## monoclinic BH2Pd6 [C2/m]
r2SCAN results
E_f: -0.16 eV per atom

## CaY3Te3I2 [R3m]
r2SCAN+rVV10 results
E_f: -1.63 eV per atom

## orthorhombic scandium hafnium nitride (Sc4HfN5) [Immm]
r2SCAN results
E_f: -2.19 eV per atom

## AgMn2InSe4 [I-4]
r2SCAN+rVV10 results
E_f: -0.70 eV per atom

## monoclinic BaF4OTi [Pc]
r2SCANh results
E_f: -3.92 eV per atom

## tetragonal TaAu3 intermetallic [I4/mmm]
r2SCAN+rVV10 results
E_f: 0.02 eV per atom

## monoclinic sodium lithium palladium carbide (Na3LiPd2C8) [Pm]
HSE06 results
E_f: 0.33 eV per atom

## orthorhombic Cl3F3GeZn2 [Pna2_1]
HSE06 results
E_f: -1.75 eV per atom

## orthorhombic hafnium germanide (HfGe) [Pnma]
r2SCAN results
E_f: -0.70 eV per atom

## BaSrV2O6 [P63/mmc]
r2SCAN results
E_f: -2.96 eV per atom

## monoclinic Be2N3P [Cc]
HSE06 results
E_f: -1.09 eV per atom

## tetragonal hafnium zirconium nitride (HfZrN2) [P4/mmm]
r2SCAN results
E_f: -1.93 eV per atom

## monoclinic C2Lu6NO2 [C2/m]
r2SCAN results
E_f: -1.84 eV per atom

## CsGaS2-mC16 [C2/c]
r2SCAN+rVV10 results
E_f: -1.26 eV per atom

## tetragonal magnesium zinc telluride (MgZn3Te4) [I-42m]
r2SCAN+rVV10 results
E_f: -0.64 eV per atom

## orthorhombic AlF3HK [Cmmm]
r2SCAN+rVV10 results
E_f: -2.82 eV per atom